When a single lead atom on the (110) face of copper is calculated with transition-state theory on PBEsol with r²SCAN+rVV10's prefactor (remark: the same calculation in r2SCAN+rVV10 missed its lab check on barriers), the rate per path of hopping in the easiest direction (25 °C) is 2.8e+08 s⁻¹, the rate per path of hopping in the easiest direction (100 °C) is 1.5e+09 s⁻¹, the rate per path of hopping in the easiest direction (250 °C) is 9.8e+09 s⁻¹ and the rate per path of hopping in the easiest direction (400 °C) is 2.8e+10 s⁻¹.
We ran ωB97M-V//ωB97X-D3(BJ) on the gas-phase protolysis Ru(CH3)Cp(CO)2 + N2H4 → Ru(NH2NH)(CH3)(CO)2 + CpH (remark: this method missed its lab check on transition metals' reaction enthalpies) and found that its reaction enthalpy at 298 K is 147.7 kJ/mol, its Gibbs energy of reaction at 100 °C and 1 bar is 139.8 kJ/mol, its Gibbs energy of reaction at 200 °C and 1 bar is 137.4 kJ/mol, its Gibbs energy of reaction at 300 °C and 1 bar is 135.0 kJ/mol and its Gibbs energy of reaction at 400 °C and 1 bar is 132.6 kJ/mol.
We ran r²SCAN-D4/SMD//B3LYP-D4 on the aqueous cleavage of the Si-O bond of Si(OH)3-OSi(CH3)3 (a cluster model of a silylated oxide or low-k film) by water (3 further explicit waters, in pure water, associative path) (remark: this method missed its lab check; in ωB97M-V/SMD it lies below a neighboring minimum, so is no barrier from that side) and found that its Gibbs energy of the first transition state relative to the separated reactants (Si-O forms and 2 H transfers, 25 °C) is 77.4 kJ/mol, its Gibbs energy of the second transition state relative to the separated reactants (H transfer, 25 °C) is 81.8 kJ/mol and its Gibbs energy of the third transition state relative to the separated reactants (Si-O breaks, 25 °C) is 75.0 kJ/mol.
When polar orthorhombic (Pca21) ZrO2 with Y on 12.5% of the cation sites and compensating vacancies on 3.12% of the O sites (clamped to the polar phase's (001) plane at -2% biaxial strain, in its own lowest orientation, one quasi-random Zr28Y4O62 cell) is calculated with r2SCAN (remark: not checked against measurements), the shortest edge of the pseudocubic cell is 5.010 Å, the middle edge of the pseudocubic cell is 5.192 Å and the longest edge of the pseudocubic cell is 5.334 Å.
We ran r2SCAN on an O atom (bonded to 2 Ga and 2 Zn; 3.65 Å from the defect) at an O vacancy with one H 3.9 Å away (charge -1; as H on metal; the missing O was bonded to 1 In, 2 Ga and 1 Zn; the metals nearest to the vacant site are Ga at 1.8 Å, In at 2.0 Å, In at 2.2 Å, Zn at 2.5 Å and In at 3.2 Å) in a-In–Ga–Zn–O with cation ratio In:Ga:Zn = 1:2:1 (remark: such values missed their lab check; a learned potential made the glass; the structure isn't a minimum in HSE06; metals trap two of the electrons, and in HSE06 such forms are almost never as stable as charge +1; the sign means little, as η is near 1) and found that its quadrupole coupling C_Q of ¹⁷O is 3.73 MHz and its field-gradient asymmetry η is 0.91.
When a surface O atom (bonded to Hf, and to Zr of the adsorbate; accepting an H bond from O; level with the adsorbate-free surface's top heavy atom) beside the adsorbed product of the step O-H* + ZrCp(NMe2)3 → O-Zr(C5H5)(NMe2)2* + HNMe2 on hydroxylated m-HfO2(-111) slab with 2.3 singly coordinated and 2.3 bridge-bonded OH groups per nm² of surface (0.76 nm⁻² coverage) is calculated with HSE06 ΔSCF on r²SCAN+rVV10 geometries (remark: its lab check passed, but had no case like this; the product may have lower forms), the core-level O 1s binding energy (from the vacuum level of the adsorbate-free surface, calibrated to one measured line) is 534.69 eV and the core-level O 1s binding-energy shift (relative to the substrate's own line) is -0.50 eV.
We ran r2SCAN on interstitial H in amorphous In-Ga-Sn oxide (In:Ga:Sn = 4:1:1) (155-atom sample no. 5) (remark: a learned potential made the glass; not checked against measurements) and found that its mean energy over all O sites, relative to the most stable form found (charge +1) is 0.96 eV and its standard deviation of the energy over all O sites (charge +1) is 0.43 eV.
We ran DD-r²SCAN on Pt on Si's site next to Sb on Si's site in diamond cubic Si (Fd-3m) (net spin 0 μB at charge +1 and 1 μB at charge 0) and found that its transition level above valence band (+1/0) is 0.53 eV and its transition level below conduction band (+1/0) is 0.61 eV.
We ran optB88-vdW//rev-vdW-DF2 on Al(C2H5)2(CH3O)* splitting into Al(C2H5)2* and CH3O* on the (110) facet of D0₂₃-ZrAl3, Al-terminated (remark: the same calculation in rev-vdW-DF2 missed its lab check; a reactant or product has no intact minimum) and found that its activation barrier from the adsorbed reactant is 0.54 eV and its energy of the transition state relative to the gas-phase reactant is -1.55 eV.
We ran LAK with a full core hole on r²SCAN geometries on an O atom (neighbours Zn at 1.96 Å (which has 4 O), Zn at 1.99 Å (3 O), Zn at 2.06 Å (4 O), Zn at 2.10 Å (5 O); 2.49 Å from the defect) at an O vacancy (charge 0; the missing O was bonded to 1 Ga and 2 Zn; nearest metals Zn at 1.6 Å, Zn at 1.6 Å, Ga at 1.6 Å, Zn at 3.2 Å and Zn at 3.4 Å) in amorphous Ga-Zn mixed oxide with a molar Ga-to-Zn ratio of 1:5 (remark: such values missed their lab check; a learned potential made the glass) and found that its shift of the onset of the O K-edge absorption (relative to the same atom without the defect) is -0.30 eV and its shift of the centroid of the O K-edge absorption (relative to the same atom without the defect) is -0.14 eV.
We ran HISS on C on Si's site with added H near the interface of nitrided SiO2 on 4H-SiC(11-20) (distance 2.3 Å from interface 1 into 4H-SiC) (remark: one site in one model; not checked against measurements) and found that its binding energy (positive if bound) relative to a free H atom (charge -1 before and after) is 3.35 eV and its binding energy (positive if bound) relative to a free H atom (Fermi level at the CBM of 4H-SiC) is 3.23 eV.
When a sulfur–aluminum defect pair (S_O–Al_Si) in α-quartz silica (lowest formation energy configuration for each q) is calculated with HSE06 (remark: not checked against measurements), the relaxation volume (charge 0) is 23.0 Å³.
When S on C's site next to interstitial O in 4H-SiC (P63mc) (4H polytype, charge +1, spin 1/2, on the quasi-cubic site of C, about C1 symmetry, nucleus: Si with 4 C at 1.80 to 1.89 Å, 1.8 Å from the atom with the most spin) is calculated with HSE06 (remark: this charge is never the stable one), the net spin on the atom (in its Voronoi cell) is 0.020 electrons, the net s spin on the atom (in its PAW sphere) is -0.003 electrons, the net p spin on the atom (in its PAW sphere) is -0.005 electrons and the net d spin on the atom (in its PAW sphere) is 0.016 electrons.
We ran r²SCAN on HSE06 geometries on a vacancy–sulfur defect pair (V_Ga–S_P) in zinc blende gallium phosphide (F-43m, cubic) (charge 0, spin 1, about C3v symmetry, nucleus: Ga with 4 P at 2.34 to 2.37 Å, 2.34 Å from the atom with the most spin, mean of 3 alike) (remark: the isotropic part lacks core polarization; in a test radical the isotropic part was over 25% off the all-electron value) and found that its isotropic ⁶⁹Ga hyperfine coupling a is -21.6 MHz and its axial ⁶⁹Ga hyperfine coupling b (A∥ = a + 2b) is 0.70 MHz.
We ran HSE06 on Fe on Ga's site next to interstitial N in wurtzite GaN (P63mc) (charge -1, spin 3/2, about Cs symmetry, nucleus: Ga with 4 N at 1.91 to 1.98 Å, 3.24 Å from the atom with the most spin, mean of 2 alike) (remark: the isotropic part lacks core polarization) and found that its principal ⁶⁹Ga hyperfine value (smallest in size) is 5.66 MHz, its principal ⁶⁹Ga hyperfine value (middle in size) is 6.78 MHz and its principal ⁶⁹Ga hyperfine value (largest in size) is 8.36 MHz.
When EtSH adsorbed on bare diamond(100), with symmetric dimers (2×1) (intact molecule, surface coverage 0.99 nm^-2) is calculated with r²SCAN+rVV10 (remark: this method missed its lab check; a lower magnetic state wasn't used; at best metastable, as a reacted form is lower in r2SCAN+rVV10), the adsorption energy (negative if bound) is -0.57 eV.